Calculated properties

When the transformation of H₂O plus Zr(OH)₃(OZrF₃) into ZrF₃(OH) plus Zr(OH)₄ under aqueous conditions (undissociated molecules at 1 mol/L in pure water, no explicit solvent) is calculated with DLPNO-CCSD(T)/CBS//B3LYP-D4 plus ωB97M-V/SMD solvation (remark: checked against only a few measurements), the Gibbs free energy change for the reaction at 25 °C is 17.0 kJ/mol.

We ran LC-ωPBE-D3(BJ)/SMD//B3LYP-D4 on the transformation of SiHF₂(SiH₃) plus H₂O₂ into H₂O plus SiF₂(OH)(SiH₃) under aqueous conditions (undissociated molecules at 1 mol/L in pure water, no explicit solvent) (remark: checked against only a few measurements) and found that its Gibbs free energy change for the reaction at 25 °C is -455.2 kJ/mol.

When the reaction HCl + Sn(OH)₂(CH₃)(OSn(OH)₂(CH₃)) → SnCl(OH)₂(CH₃) + Sn(OH)₃(CH₃) in aqueous solution (undissociated molecules at 1 mol/L in pure water, no explicit solvent) is calculated with r²SCAN-D4/SMD//B3LYP-D4 (remark: checked against only a few measurements), the Gibbs free energy change for the reaction at 25 °C is -73.5 kJ/mol.

We ran ωB97M-V/C-PCM//B3LYP-D4 on the aqueous reaction H3FO6Si4 (SMILES F[Si]12O[SiH]3O[SiH](O[SiH](O3)O1)O2) + H2O → H5FO7Si4 (SMILES O[SiH]1O[SiH]2O[SiH](O1)O[Si](O)(F)O2) (undissociated molecules at 1 mol/L in pure water, no explicit solvent) (remark: checked against only a few measurements) and found that its Gibbs free energy change for the reaction at 25 °C is -60.2 kJ/mol.